First-principles data

HSE predicts that a P–vacancy defect pair (PS–VMo) in molybdenite (molybdenum disulfide) (P63/mmc) (2H polytype, at the measured lattice, charge -3, C1 but nearly Cs symmetry) (remark: the structure may be metastable in r2SCAN) has a P-S bond distance at the defect site of 2.070 Å.